DFT results

compound  symmetry  method  lowest zone-center optical phonon frequency (negative if imaginary) [1/cm]
CaAl2La  Fm-3m  PET-OMAD-S (machine-learned potential)  159.4
Li2BaZrO4  I-42m  MACE-MPA-0 (machine-learned potential)  131.2